Calculated properties

formula, symmetry, method, least principal strain coefficient in a field along the polar axis [pC/N], largest coupling of a shear thickness vibration [%], "largest transverse coefficient e31,f of a clamped film [C/m²]", "largest harvesting figure e31,f²/ε [GPa]"
Na4Mg5Se5Cl4, Pmn21, r²SCAN, -11.6, 18.7, 0.60, 5.1
SrGeP2Se6, "P21, #4", r2SCAN+rVV10, -1.5, 1.2, 0.12, 0.1
RbNa2TbCl6, "R3, #146", PBEsol, -3.4, 2.8, 0.11, 0.2